Calculated properties

beta-Ga2O3 [C2/m], In on Ga's site next to Mg on Ga's site, charge +1, spin 1, on the Ga site with 6 O at a mean 2.00 Å and the Ga site with 6 O at a mean 2.00 Å, about C1 symmetry, nucleus: Ga with 4 O at 1.81 to 1.92 Å, 1.92 Å from the atom with the most spin by r²SCAN on HSE06 geometries -> quadrupole coupling eQVzz/h of ⁶⁹Ga 28.7 MHz, net spin on the atom (in its Voronoi cell) -0.006 electrons
wurtzite GaN [P63mc], Sn on Ga's site next to a vacancy of N, charge +1, spin 1/2, about C1 symmetry, nucleus: Ga with 3 N at 1.92 to 1.96 Å, with the most spin by DFT-HSE06 -> quadrupole coupling eQVzz/h of ⁶⁹Ga 43.4 MHz, field-gradient asymmetry η 0.38, net spin on the atom (in its Voronoi cell) 0.179 electrons, net s spin on the atom (in its PAW sphere) 0.037 electrons, net p spin on the atom (in its PAW sphere) 0.060 electrons, net d spin on the atom (in its PAW sphere) 0.005 electrons